Calculated properties

r²SCAN with HSE06 band edges predicts that Ni substituting for Sn (Ni<sub>Sn</sub>) in ordered inverse spinel SnZn<sub>2</sub>O<sub>4</sub> (P4<sub>1</sub>22, No. 91) (remark: less sure for a partly filled d or f shell; the host's gap may be too narrow; this method missed its lab check) has a transition level above valence band (0/-1) of 2.25 eV, a transition level below conduction band (0/-1) of 1.02 eV, a transition level above valence band (-1/-2) of 2.86 eV and a transition level below conduction band (-1/-2) of 0.42 eV.
r2SCAN predicts that Sc on Si's site next to a vacancy of C in 4H-SiC (P63mc) (in its lowest form at each charge) (remark: not checked against measurements) has a transition level above valence band (+1/0) of 1.12 eV, a pressure coefficient of the transition level's height above the valence band (+1/0) of -1 meV/GPa and a pressure coefficient of the transition level's depth below the conduction band (+1/0) of 3 meV/GPa.
r²SCAN+rVV10 with HSE06 band edges + a polaron self-interaction correction predicts that Na on Cd's site in Mg3CdTe4 (P-43m) (an ordered alloy) (remark: spin-orbit coupling matters here, and is left out; not converged with the cell's size; the host's gap may be too narrow; this method missed its lab check) has a transition level above valence band (0/-1) of 0.67 eV and a transition level below conduction band (0/-1) of 2.08 eV.
HSE06 gives Tc substituting for Mg (Tc<sub>Mg</sub>) in MgO (net spin 3 μB at charge +2 and 2 μB at charge +1) a transition level above valence band (+2/+1) of 2.93 eV and a transition level below conduction band (+2/+1) of 3.61 eV.
r2SCAN gives the Al-Al pair (Al<sub>Ge</sub>–Al<sub>Ge</sub>) in α-quartz GeO<sub>2</sub> (in its lowest form at each charge) (remark: the pair may not be bound; not checked against measurements) a transition level above valence band (-1/-2) of 2.22 eV, a pressure coefficient of the transition level's height above the valence band (-1/-2) of -28 meV/GPa and a pressure coefficient of the transition level's depth below the conduction band (-1/-2) of 69 meV/GPa.
DD-r²SCAN predicts that the H-O pair (H<sub>i</sub>–O<sub>i</sub>) in monoclinic HfO<sub>2</sub> (net spin 1 μB at charge +2 and 0 μB at charge +1, in a metastable form at charge +1) (remark: the pair isn't bound at some charges; one charge is only metastable) has a transition level above valence band (+2/+1) of 1.26 eV and a transition level below conduction band (+2/+1) of 5.32 eV.
dielectric-dependent range-separated hybrid r²SCAN gives Ca_W in free-standing monolayer 2H-WS<sub>2</sub> (remark: depends on the cell's size; such values missed their lab check) a transition level above valence band (+1/0) of 0.35 eV, a transition level below conduction band (+1/0) of 2.58 eV and a transition level relative to the vacuum level (+1/0) of -6.08 eV.
r²SCAN with HSE06 band edges predicts that Na on Ga's site in luzonite Ga3AlAs4 (P-43m) (an ordered alloy) has a transition level above valence band (0/-1) of 0.37 eV, a transition level below conduction band (0/-1) of 1.30 eV, a transition level above valence band (-1/-2) of 0.66 eV and a transition level below conduction band (-1/-2) of 1.01 eV.